First-principles data

Compound; Symmetry; System; Functional; Remark; Top optical phonon [cm⁻¹]
AlMn3Cr2; #123; (001)-plane biaxial strain: -1.5%; HSEsol; without LO-TO splitting; 444
In3Cu3SiSe8; #81; -; HSE; without LO-TO splitting; 430
Sn2Ni; #140; -; PET-OMat-S (machine-learned potential); without LO-TO splitting; 160
ZrZnCoAl; F-43m; -; vdW-DF2; without LO-TO splitting; 232
In2ZnGeO6; #164; keeping the ZnGa2GeO6 lattice; rVV10; without LO-TO splitting; 694
MnBaP; #129; -; HSE; "doubtful: it relaxed to a cell whose proportions differ from the given one's by over 8%; without LO-TO splitting"; 259
Au2CaSi2; #139; -; HSE; without LO-TO splitting; 457
Ni5Mn; #65; +1.12% [100]/[010] shear strain; r²SCAN; without LO-TO splitting; 289
Ga2SrTe4; #66; -; r²SCAN; without LO-TO splitting; 237
LaTeCl; #129; -; GGA-PBEsol; without LO-TO splitting; 236
In2K3Br5; #139; +3.38% [110]/[001] shear strain; HSE; without LO-TO splitting; 133
Ba4Zr3O10; I4/mmm; -; rigid-ion Morse (force field); without LO-TO splitting; 827
Zn4CdTe5; #156; (0001)-plane biaxial strain: +1%; GGA-PBEsol; without LO-TO splitting; 197
CdHgSSe; R3m; -; MACE-MPA-0 (machine-learned potential); without LO-TO splitting; 251
CsCl-type KH; -; (001)-plane biaxial strain: -1.2%; GGA-PBEsol; without LO-TO splitting; 450
Al2InBaGe; #44; -; SevenNet-l3i5 (machine-learned potential); without LO-TO splitting; 258